Computed values

Task: estimate the r2SCAN+U result for InMgMoO₄ (Imma).
Answer: formation energy -2.2 eV/atom

Q: What does r2SCAN give for Al₃AuCa₂ (P6₃/mmc) (remark: metallic, and in good metals electrons carry most of the heat)?
A: The bulk over shear modulus is 1.40, the longitudinal sound speed is 5.37 km/s, the transverse sound speed is 3.25 km/s, the mean sound speed is 3.60 km/s, the Debye temperature is 391 K and the minimum lattice thermal conductivity is 0.88 W/(m K).

Task: estimate the r2SCAN+U shifted to the HSE06 gap result for F₁₂K₄Mg₃Mn (Im3̄m).
Answer: refractive index at long wavelengths 1.43, electronic permittivity 2.04, refractive index at 589 nm 1.43, Abbe number 110, onset of direct absorption at 1 per μm 8.24 eV and calculated onset above band gap 2.25 eV

Task: estimate the r2SCAN+rVV10 result for AgCl₆CsOs (C2).
Answer: electrons per atom (filled shells, Cl 3p) 5.4 and band centre from the valence band top (filled shells, Cl 3p) -3.45 eV

Q: What does r2SCAN+rVV10 give for As₂PdSn₄ (C2/m)?
A: The resistivity times mean free path along worst axis is 138 ×10⁻¹⁶ Ω m².

Task: estimate the r2SCAN result for Y8Pd2Au (C2/m).
Answer: electrons per atom (filled shells, Y 4d) 2.0, band centre from the Fermi level (filled shells, Y 4d) -1.35 eV, electrons per atom (filled shells, Pd 4d) 9.2, band centre from the Fermi level (filled shells, Pd 4d) -3.42 eV, electrons per atom (filled shells, Au 5d) 9.5 and band centre from the Fermi level (filled shells, Au 5d) -5.03 eV

Task: estimate the r2SCAN result for CoCrMgS₄ (Imma).
Answer: calculated least direct gap 1.15 eV

Task: estimate the r2SCAN+U result for CdO₄Pu (Cmmm).
Answer: formation energy -2.2 eV/atom

Q: What does r2SCAN+SOC give for Mn₄ScZr (F4̄3m)?
A: The magnetic anisotropy constant is -0.73 MJ/m³ and the magnetic anisotropy energy is -0.11 meV per magnetic atom.

Task: estimate the r2SCAN result for B₂Mg₂Pt₅Zn (P4/mbm).
Answer: states at Fermi level with spin-orbit coupling 0.32 per eV per atom and cohesive energy with spin-orbit coupling 4.87 eV/atom

Task: estimate the r2SCAN result for Mn2CoPt9 (P4/mmm).
Answer: nearest neighbours (Co–Pt) 2.73 Å, nearest neighbours (Pt–Pt) 2.73 Å and nearest neighbours (Mn–Pt) 2.75 Å

Q: What does r2SCAN+rVV10 give for Cs2Li2PbBr6 (C2/m)?
A: The band centre from the valence band top (filled shells, Br 4p) is -1.40 eV.